Calculated properties

formula; symmetry; functional; remark; ΔE_mix vs. Pm-3m BaSnO3 and Pm-3m SrSnO3 [meV per atom]
BaSr3Sn4O12; Im-3m, #229; rigid-ion Morse (force field); doubtful: the cell and its end members may not have kept one structure; 0.703